Simulation summary

tetragonal InAlCu₄Sc₆ (No. 139)
functional: r²SCAN
volume: 18.4 Å³/atom